DFT results

With PBEsol+DMFT, we obtain for a monoclinic Mn$_2$Ag$_2$AlS$_6$(010) slab (space group C2/m) (10.1 Å thick layer) a max. long-lived d moment (PM state) of 3.550 μ_B and a highest instantaneous on-site magnetic moment of the d electrons of 3.724 μ_B.